With vdW-DF, we obtain for Ca2PdAu3In2 [P3m1] (under biaxial strain of -1% in the (0001) plane) a D(E) averaged from about 0.2 eV below to about 0.2 eV above EF of 0.471 states/eV per atom.
Calculations on In3Y4Fe2 [P2/m] with PBEsol yield a softest optical mode frequency at q = 0 (negative if unstable) of 76.27 cm⁻¹.